DFT results

Q: What does RPBE on r2SCAN+rVV10 geometries give for Ti on free-standing pristine 1L 1H-MoS2 under +6% biaxial strain (tensile) (remark: the same calculation in r2SCAN+rVV10 missed its lab check; may not be converged; the highest hop lies on one face, not in the crossing)?
A: The saddle-point energy for permeation relative to the free atom is -2.63 eV.

Task: estimate the HSE06+rVV10 on r2SCAN+rVV10 geometries result for one V atom on free-standing monolayer 1H-MoTe2 with one Te vacancy in the upper face (remark: the same calculation in r2SCAN+rVV10 missed its lab check; the top is a crossing of two electronic states).
Answer: saddle-point energy for permeation relative to the free atom -2.33 eV and E_TS for penetration vs. adatom on the pristine sheet -0.68 eV

Q: What does RPBE on r2SCAN+rVV10 geometries give for one Cd adatom on free-standing monolayer 1T-PtSe2 with one Pt vacancy (remark: the same calculation in r2SCAN+rVV10 missed its lab check; may not be converged)?
A: The saddle-point energy for permeation relative to the free atom is 0.73 eV and the E_TS for penetration vs. adatom on the pristine sheet is 0.32 eV.

Task: estimate the r2SCAN+rVV10 result for a single H atom on freestanding graphene with a pore formed by removing one C₆ ring and replacing the 6 edge atoms with O (remark: not checked against measurements; roughly relaxed, and needn't be a minimum or a saddle).
Answer: ΔE vs free atom at the neck of the widest channel -0.05 eV

Q: What does RPBE on r2SCAN+rVV10 geometries give for one Cs atom on free-standing monolayer 1H-WSe2 with a vacancy of one W and three of its Se neighbours (cut from the upper face) (remark: the same calculation in r2SCAN+rVV10 missed its lab check; the saddle is unconfirmed)?
A: The saddle-point energy for permeation relative to the free atom is 2.14 eV and the E_TS for penetration vs. adatom on the pristine sheet is 2.77 eV.

Task: estimate the RPBE on r2SCAN+rVV10 geometries result for one Pb atom on free-standing nanoporous graphene with a F-terminated one-ring pore (6 C atoms removed, 6 rim atoms each bonded to one F) (remark: the same calculation in r2SCAN+rVV10 missed its lab check).
Answer: saddle-point energy for permeation relative to the free atom 0.77 eV and E_TS for penetration vs. adatom on the pristine sheet 0.74 eV

Task: estimate the rev-vdW-DF2 on r2SCAN+rVV10 geometries result for one Au atom on free-standing pristine monolayer 1T-PtSe2 (remark: the same calculation in r2SCAN+rVV10 missed its lab check; may not be converged).
Answer: saddle-point energy for permeation relative to the free atom 0.37 eV

Q: What does HSE06+rVV10 on r2SCAN+rVV10 geometries give for Ga single atom + V_Te(top) + V_Te(bottom), same column, in free-standing 1H-MoTe2 monolayer (remark: the same calculation in r2SCAN+rVV10 missed its lab check)?
A: The saddle-point energy for permeation relative to the free atom is -2.45 eV and the E_TS for penetration vs. adatom on the pristine sheet is -0.81 eV.

Task: estimate the RPBE-D3(0) on r2SCAN+rVV10 geometries result for one P atom on free-standing pristine monolayer 1H-MoS2 (remark: r2SCAN+rVV10 missed the one such barrier measured; partly strain, at r2SCAN+rVV10's lattice constant).
Answer: saddle-point energy for passage through the sheet relative to the isolated atom 2.40 eV